{"compound": "pair of bare Ru(0001) and, as its reference, amorphous Al₂O₃ with 7.2 OH/nm²", "system": "initial uptake of isopropoxodimethylaluminium after the inhibitor acetic acid (100 Pa; a layer with a one-molecule gap in each cell wherever it stays), precursor partial pressure 10 Pa", "method": "transition-state theory on rev-vdW-DF2//r2SCAN+rVV10 (no better than guessing on published processes)", "remark": "this method missed its lab check on sticking probabilities; first steps on ideal surfaces, not a film's selectivity; one patch of a glass that a learned potential made; the limits are for a further step that takes 1 s or no time; the slab has a lower form; this approach missed its lab check on selectivity; uptake on Al2O3 may be too low; uptake on Ru(0001) may be too low", "minimum log10 ratio of the uptake rate on Ru(0001) to that on Al₂O₃ at 350 °C": 3.5, "upper end of the range of log10(rate on Ru(0001) / rate on Al₂O₃) for uptake at 350 °C": 5.4}